Computed values

r2SCAN run on amorphous Ga-Zn oxide (Ga:Zn = 5:1), Zn atom (bonded to 5 O at 1.90 to 2.29 Å), defect-free, quenched sample 2 (remark: such values missed their lab check; a learned potential made the glass) finished: C_Q (e²qQ/h) of ⁶⁷Zn = -23.9 MHz, η_Q = 0.45
r2SCAN with semicore states run on amorphous InGaZnO4, Zn atom (bonded to 5 O at 1.96 to 2.45 Å), defect-free, quenched sample 6 (remark: such values missed their lab check; a learned potential made the glass) finished: C_Q (e²qQ/h) of ⁶⁷Zn = 25.4 MHz
r2SCAN run on non-crystalline In-Zn oxide of metal composition In:Zn = 1:1, Zn atom (bonded to 5 O; 2.82 Å from the defect) at an O vacancy (charge 0; the missing O was bonded to 3 In and 1 Zn; nearest metals Zn at 1.8 Å, In at 2.0 Å, In at 2.5 Å, In at 2.7 Å and Zn at 2.8 Å) (remark: such values missed their lab check; a learned potential made the glass; the sign means little, as η is near 1) finished: C_Q (e²qQ/h) of ⁶⁷Zn = -15.0 MHz, η_Q = 0.99
HSE06 on r2SCAN geometries run on amorphous In-Ga-Zn oxide (In:Ga:Zn = 2:1:3), Zn atom (bonded to 4 O; 3.34 Å from the defect) at an O vacancy holding one H (charge -1; as H on metal; the missing O was bonded to 1 In, 2 Ga and 1 Zn; nearest metals Ga at 1.3 Å, In at 1.7 Å, Zn at 2.7 Å, Ga at 3.1 Å and Zn at 3.3 Å) (remark: such values missed their lab check; a learned potential made the glass; metals trap two of the electrons, and in HSE06 such forms are almost never as stable as charge +1) finished: C_Q (e²qQ/h) of ⁶⁷Zn = 16.7 MHz
HSE06 on r2SCAN geometries run on non-crystalline In-Zn oxide of metal composition In:Zn = 1:3, Zn atom (bonded to 4 O; 3.41 Å from the defect) at an O vacancy holding one H (charge +1; as H on metal; the missing O was bonded to 2 In and 2 Zn; nearest metals In at 2.1 Å, Zn at 2.2 Å, In at 2.5 Å, Zn at 2.7 Å and Zn at 2.7 Å) (remark: such values missed their lab check; a learned potential made the glass) finished: C_Q (e²qQ/h) of ⁶⁷Zn = -34.5 MHz
r2SCAN run on amorphous mixed oxide of indium, gallium and zinc in the atomic proportions 1:3:6, Zn atom (bonded to 3 O; 2.74 Å from the defect) at an O vacancy (charge 0; the missing O was bonded to 4 Zn; nearest metals Zn at 1.6 Å, Zn at 1.7 Å, Zn at 1.8 Å, Zn at 1.9 Å and Zn at 2.7 Å) (remark: such values missed their lab check; a learned potential made the glass) finished: C_Q (e²qQ/h) of ⁶⁷Zn = 45.5 MHz, η_Q = 0.71
LAK on r2SCAN geometries run on amorphous In-Ga-Zn oxide (In:Ga:Zn = 2:1:2), Zn atom (bonded to 4 O; 2.38 Å from the defect) at interstitial H (charge -1; as a hydroxyl; nearest metals Zn at 2.4 Å, Ga at 2.5 Å, Ga at 2.6 Å, In at 2.8 Å and Ga at 2.8 Å) (remark: such values missed their lab check; a learned potential made the glass; the structure isn't a minimum in HSE06; it may ionize in a larger cell; metals trap two of the electrons, and in HSE06 such forms are almost never as stable as charge +1; includes a lasting rearrangement of the glass) finished: C_Q (e²qQ/h) of ⁶⁷Zn = 28.2 MHz
HSE06 on r2SCAN geometries run on amorphous mixed oxide of indium, gallium and zinc in the atomic proportions 4:1:1, Zn atom (bonded to 5 O; 3.89 Å from the defect) at interstitial H (charge -1; as H on metal; nearest metals Zn at 1.7 Å, Ga at 1.7 Å, Zn at 2.3 Å, Zn at 2.7 Å and Ga at 3.1 Å) (remark: such values missed their lab check; a learned potential made the glass; usually not the lowest form at this charge) finished: C_Q (e²qQ/h) of ⁶⁷Zn = -22.7 MHz
HSE06 on r2SCAN geometries run on amorphous mixed oxide of indium, gallium and zinc in the atomic proportions 1:1:2, Zn atom (bonded to 4 O at 1.85 to 2.38 Å), defect-free, melt-quenched sample 5 (remark: such values missed their lab check; a learned potential made the glass) finished: C_Q (e²qQ/h) of ⁶⁷Zn = -42.4 MHz
r2SCAN run on amorphous Ga-Zn oxide (Ga:Zn = 2:1), Zn atom (bonded to 4 O and 1 H; to 4 O without the defect; 1.88 Å from the defect) at an O vacancy holding one H (charge +1; as H on metal; the missing O was bonded to 2 Ga and 1 Zn; nearest metals Ga at 1.8 Å, Zn at 2.0 Å, Ga at 2.5 Å, Zn at 3.1 Å and Ga at 3.3 Å) (remark: such values missed their lab check; a learned potential made the glass) finished: C_Q (e²qQ/h) of ⁶⁷Zn = 16.5 MHz, η_Q = 0.40
r2SCAN run on amorphous mixed oxide of indium, gallium and zinc in the atomic proportions 1:3:2, Zn atom (bonded to 5 O; 2.72 Å from the defect) at interstitial H (charge -1; as a hydroxyl; nearest metals Zn at 2.4 Å, In at 2.7 Å, Ga at 2.7 Å, Zn at 2.7 Å and In at 2.8 Å) (remark: such values missed their lab check; a learned potential made the glass; metals trap two of the electrons, and in HSE06 such forms are almost never as stable as charge +1; includes a lasting rearrangement of the glass) finished: C_Q (e²qQ/h) of ⁶⁷Zn = -27.2 MHz, η_Q = 0.50
LAK on r2SCAN geometries run on amorphous Ga-Zn oxide (Ga:Zn = 1:2), Zn atom (bonded to 4 O; 3.75 Å from the defect) at an O vacancy holding one H (charge -1; as H on metal; the missing O was bonded to 2 Ga and 2 Zn; nearest metals Ga at 1.8 Å, Zn at 2.6 Å, Zn at 2.8 Å, Zn at 3.3 Å and Zn at 3.4 Å) (remark: such values missed their lab check; a learned potential made the glass; metals trap two of the electrons, and in HSE06 such forms are almost never as stable as charge +1; includes a lasting rearrangement of the glass) finished: C_Q (e²qQ/h) of ⁶⁷Zn = 18.7 MHz